Simulation summary

Crystal  System  Functional  Remark  Common logarithm of the fraction of sites occupied by the intact molecule at equilibrium at 250 °C, disregarding reactions
SiOCH modeled as methylated amorphous SiO$_2$ with 2.8 Si-CH$_3$ and 1.4 OH groups per nm², following O-H* + MoOF$_4$ → O-MoOF$_3$* + HF  H2 adsorbed, 1.45 nm² supercell, gas pressure 10 Pa  transition-state theory on optB88-vdW//r2SCAN+rVV10  not checked against measurements; one patch of a glass that a learned potential made; the reference surface relaxed to a lower form; the slab may have a lower form  -8.5
a-HfO$_2$ with a surface OH coverage of 6.7 per nm²  tetrakis(dimethylamido)hafnium adsorbed on a full inhibitor layer of butanethiol (bound by BuSH + OH* → C4H9S* + H2O; 3.3 per nm²), 1.19 nm² supercell, gas pressure 10 Pa  transition-state theory on ωB97M-V//r2SCAN+rVV10  not checked against measurements; one patch of a glass that a learned potential made; with estimated vibrations  -6.8